Computed values

* a-InGaZnO4 model prepared by cooling at 270 K/ps, O atom (bonded to 1 In, 1 Ga and 2 Zn; 3.48 Å from the defect) at interstitial H (charge -1; as a hydroxyl; nearest metals Ga at 2.3 Å, Ga at 2.6 Å, In at 2.9 Å, Ga at 2.9 Å and Zn at 3.0 Å): r²SCAN (remark: not checked against measurements; a learned potential made the glass; metals trap two of the electrons, and in HSE06 such forms are almost never as stable as charge +1; includes a lasting rearrangement of the glass; without the cell's charged background, about 0.2 eV higher per unit of positive charge; with the core hole its sign may differ) O 1s BE shift (initial state only) vs. mean O BE of the defect-free film 0.37 eV, initial-state contribution to the O 1s binding energy shift, referenced to the same atom with no defect present -0.01 eV